Calculated properties

| Crystal | Case | Method | q_Hirshfeld(P) [e] | Least positive Hirshfeld charge on one ethylmethylamido ligand [e] | Most positive Hirshfeld charge on one ethylmethylamido ligand [e] | Hydroxo ligand Hirshfeld charge q(OH) [e] | Hirshfeld spin on P | Lowest Hirshfeld spin population on one ethylmethylamido ligand |
|---|---|---|---|---|---|---|---|---|
| gaseous P(NEtMe)2(OH)⁺ | doublet, cation of: bis(ethylmethylamino)(hydroxy)phosphine | ωB97X-D3(BJ) | 0.46 | 0.20 | 0.31 | 0.03 | 0.47 | 0.10 |